Simulation summary

## MoP (P-6m2), free-standing 1.11 nm thick (0001) film, 7 atomic layers, both faces Mo-terminated, with 5.5 H atoms/nm² adsorbed in an ordered layer on the top face, 300 K, current along [11-20]
PBEsol + non-self-consistent spin-orbit coupling on rescaled r²SCAN geometries results
remark: not checked against measurements
ballistic conductance per width G/W at -0.2 eV relative to the Fermi level: 9.40 G₀/nm
ballistic conductance per width G/W at -0.1 eV relative to the Fermi level: 9.70 G₀/nm
ballistic conductance per width G/W at +0.1 eV relative to the Fermi level: 8.13 G₀/nm
ballistic conductance per width G/W at +0.2 eV relative to the Fermi level: 7.03 G₀/nm

## Os (P63/mmc), free-standing 2.38 nm thick (0001) film, 11 atomic layers, 300 K, current along [11-20]
r²SCAN results
remark: not checked against measurements
ballistic conductance per width G/W at -0.2 eV relative to the Fermi level: 38.5 G₀/nm
ballistic conductance per width G/W at -0.1 eV relative to the Fermi level: 38.1 G₀/nm
ballistic conductance per width G/W at +0.1 eV relative to the Fermi level: 38.4 G₀/nm
ballistic conductance per width G/W at +0.2 eV relative to the Fermi level: 38.7 G₀/nm

## nickel monoaluminide (NiAl) (Pm-3m), free-standing (100) slab, 0.72 nm thick,, 5 atomic layers, both faces Al-terminated, with 6.1 N atoms/nm² adsorbed in an ordered layer on the top face, 300 K, current along [011]
r²SCAN results
remark: not checked against measurements
Sharvin conductance per unit width: 7.13 G₀/nm
Sharvin conductance per unit cross section GSh/A: 0.772 ×10¹⁵ S/m²
ballistic conductance per unit area normalised by its bulk value: 0.751
σ/σ_bulk (same constant τ): 0.675

## ruthenium monoaluminide (RuAl) (Pm-3m), free-standing (100) slab, 1.04 nm thick,, 7 atomic layers, both faces Al-terminated, with 5.6 H atoms/nm² adsorbed in an ordered layer on the top face, 300 K, current along [011]
r²SCAN results
remark: not checked against measurements
Sharvin conductance per unit width: 10.7 G₀/nm
Sharvin conductance per unit cross section GSh/A: 0.794 ×10¹⁵ S/m²
ballistic conductance per unit area normalised by its bulk value: 0.583
σ/σ_bulk (same constant τ): 0.512
fraction of the adsorbate-free film's ballistic conductance along the same lattice direction: 1.07

## elemental ruthenium (Ru) (P63/mmc), free-standing (0001) slab, 1.07 nm thick,, 5 atomic layers, 300 K, current along [1-100]
PBEsol + non-self-consistent spin-orbit coupling on rescaled r²SCAN geometries results
remark: not checked against measurements
Sharvin conductance per unit width: 24.2 G₀/nm
Sharvin conductance per unit cross section GSh/A: 1.77 ×10¹⁵ S/m²
ballistic conductance per unit area normalised by its bulk value: 1.26
σ/σ_bulk (same constant τ): 1.02

## elemental rhodium (Rh) (Fm-3m), free-standing (100) slab, 1.71 nm thick,, 9 atomic layers, 300 K, current along [011]
RPBE on rescaled r²SCAN geometries results
remark: not checked against measurements
ballistic conductance per width G/W at -0.2 eV relative to the Fermi level: 39.7 G₀/nm
ballistic conductance per width G/W at -0.1 eV relative to the Fermi level: 37.7 G₀/nm
ballistic conductance per width G/W at +0.1 eV relative to the Fermi level: 40.6 G₀/nm
ballistic conductance per width G/W at +0.2 eV relative to the Fermi level: 39.7 G₀/nm

## columbium (Nb) (Im-3m), free-standing (100) slab, 1.16 nm thick,, 7 atomic layers, 300 K, current along [001]
PBEsol on rescaled r²SCAN geometries results
remark: not checked against measurements
ballistic conductance per width G/W at -0.2 eV relative to the Fermi level: 19.0 G₀/nm
ballistic conductance per width G/W at -0.1 eV relative to the Fermi level: 19.6 G₀/nm
ballistic conductance per width G/W at +0.1 eV relative to the Fermi level: 15.6 G₀/nm
ballistic conductance per width G/W at +0.2 eV relative to the Fermi level: 16.0 G₀/nm

## Cu (Fm-3m), free-standing 1.14 nm thick (110) film, 9 atomic layers, 300 K, current along [1-10]
RPBE on rescaled r²SCAN geometries results
remark: not checked against measurements
Sharvin conductance per unit width: 17.2 G₀/nm
Sharvin conductance per unit cross section GSh/A: 1.14 ×10¹⁵ S/m²
ballistic conductance per unit area normalised by its bulk value: 1.02
σ/σ_bulk (same constant τ): 1.02